NbAs in I41md, No. 109, freestanding (001) thin film (t = 0.59 nm), 4 atomic layers, unlike faces with the top one Nb-terminated, with 8.3 N atoms/nm² adsorbed in an ordered layer on the top face, 300 K, current along the more conductive in-plane <100> axis by RPBE on rescaled r2SCAN geometries (remark: not checked against measurements) → ballistic conductance per width G/W at -0.2 eV relative to the Fermi level 6.19 G₀/nm, ballistic conductance per width G/W at -0.1 eV relative to the Fermi level 6.98 G₀/nm, ballistic conductance per width G/W at +0.1 eV relative to the Fermi level 4.59 G₀/nm, ballistic conductance per width G/W at +0.2 eV relative to the Fermi level 3.64 G₀/nm
C in Fd-3m, As on C's site next to a vacancy of C, charge 0, spin 1/2, about C2h symmetry, nucleus: C with 4 C at 1.52 to 1.55 Å, 2.44 Å from the atom with the most spin, mean of 4 alike by HSE06 → ¹³C isotropic hyperfine parameter a_iso 7.60 MHz, b(¹³C) (where A∥ = a + 2b) 2.20 MHz, N↑ − N↓ in the atom's Voronoi cell 0.015 electrons, site-projected net spin of s character (PAW sphere) 0.001 electrons, p-projected spin magnetization within the atom's PAW sphere 0.011 electrons
bixbyite In2O3 in Ia-3, No. 206, interstitial nitrogen, charge +1, spin 1, about C1 symmetry, nucleus: In with 6 O at 2.07 to 2.25 Å, 2.94 Å from the atom with the most spin by DD-PBE0 on HSE06 geometries → ¹¹⁵In nuclear quadrupole coupling constant 254 MHz, N↑ − N↓ in the atom's Voronoi cell 0.011 electrons
pair of neutral Al and Sc atoms in vacuum, lowest electronic state found, spin-unrestricted by scalar-relativistic Hartree-Fock (remark: unlike r2SCAN's) → net number of unpaired spins at a separation of 0.8 Å 2, net number of unpaired spins at a separation of 1.1 Å 4, net number of unpaired spins at a separation of 1.6 Å 2, net number of unpaired spins at a separation of 1.8 Å 4, net number of unpaired spins at a separation of 2 Å 4, net number of unpaired spins at a separation of 2.4 Å 4
GaN, interstitial tungsten, net spin 1 μB at charge +3 and 2 μB at charge +2, in a metastable form at charge +2 by DD-r2SCAN (remark: such barriers missed their lab check, and real ones can be far lower) → electron capture barrier from Marcus theory (initial charge state +3) 0.20 eV, Marcus barrier for valence-band hole capture by the +2 charge state 0.86 eV
the first intermediate in the aqueous oxidation of the Si-Ge bond of SiH(GeH3)(OH)-GeH3 (a cluster model of SiGe) by H2O2, 3 further explicit waters, etchant at 1 mol/L, multistep oxidation; at this point: adduct by B3LYP-D4/C-PCM → Si-Ge bond distance (bond to the leaving group) 2.415 Å
amorphous In-Ga-Zn oxide (In:Ga:Zn = 5:1:3), O atom (bonded to 4 Zn; 3.67 Å from the defect) at interstitial H (charge -1; as a hydroxyl; nearest metals Zn at 2.4 Å, Zn at 2.5 Å, In at 2.5 Å, In at 2.9 Å and In at 3.3 Å) by r²SCAN (remark: not checked against measurements; a learned potential made the glass; it may ionize in a larger cell; metals trap two of the electrons, and in HSE06 such forms are almost never as stable as charge +1; includes a lasting rearrangement of the glass; without the cell's charged background, about 0.2 eV higher per unit of positive charge; with the core hole its sign may differ) → initial-state O 1s core-level binding energy shift relative to the O average in the defect-free film 0.47 eV, initial-state O 1s core-level binding energy shift relative to the same atom in the defect-free structure -0.09 eV
Cu(111) (clean surface), reacted tricarbonyl(1,3-cyclohexadiene)ruthenium (split into C8H8O2Ru (on Cu) and CO (on Cu)), coverage 1.14 per nm² by r2SCAN on r2SCAN+rVV10 geometries (remark: other products may be lower) → electron work function (EWF) with adsorbate 4.16 eV
(2×1) Si(001) with H termination everywhere else, band of the Ge-H stretch of GeH bonded to Ge and two Si (one mode per cell) at the reacting site after the step AsH3(g) → AsH2* + H* (at the two atoms of one dimer (bare Ge and bare Ge)), 2.4 nm² cell by r2SCAN+rVV10 (remark: the product may have lower forms) → mean bond distance of the stretching bonds 1.540 Å, Cartesian force constant of the bonded pair projected onto the bond axis 15.0 eV/Å²
CH2CHCH2* decomposition to CH2CHCH* + H* over Co/Si-terminated CoSi(100) with 13.7 atoms/nm² of predeposited silicon, 1.17 nm² cell by r2SCAN+rVV10//rev-vdW-DF2 (remark: the same calculation in rev-vdW-DF2 missed its lab check on clean surfaces' barriers; the surface itself rearranges; the layer rearranges into a higher form than its reference, and a lower one may exist; the barrier may be far too high, as the path may not begin at the reactant's lowest pose; the slab's lower magnetic state isn't used) → energy barrier for the surface reaction from the adsorbed initial state 2.20 eV
a 6-atom Co cluster on bare NiAl(110), unreacted with the surface by RPBE (remark: the same calculation in r2SCAN+rVV10 missed its lab check) → energy of the heaped or upright form less the flat-lying form -0.07 eV
gaseous Ru(dmae)2, dmae: 2-dimethylaminoethoxo by PBE0-D3(BJ) (remark: a ground state's spin is unsure) → electric dipole moment 0.05 D, highest occupied molecular orbital eigenvalue, ε_HOMO -4.50 eV, computed HOMO–LUMO gap 3.33 eV, zero-point vibrational energy 763.1 kJ mol⁻¹, molar entropy under standard conditions of pressure, 298 K 511 J/(mol K), strongest IR band position (harmonic) 3009 cm-1